First-principles data

According to r2SCAN, lanthanum yttrium magnesium sulfide (La3Y3MgS8) (space group R-3m) has a volume of 24.2 Å^3/atom.
According to r2SCAN, Nb4AuSnC2 (space group P-6m2) (remark: metallic, and in good metals electrons carry most of the heat) has a B/G of 2.18, a longitudinal sound velocity of 5.65 km s⁻¹, a S-wave velocity VS of 3.02 km s⁻¹, an average sound velocity of 3.37 km s⁻¹, a θ_Debye of 403 K and a minimum lattice thermal conductivity of 1.0 W m⁻¹ K⁻¹.